Calculated properties

Within HSEsol+SOC, Si$_{2}$CGe in P3m1, trigonal (+2.4% (0001) biaxial strain, out-of-plane dimension fixed) is found to have a calculated band gap of 0.00 eV.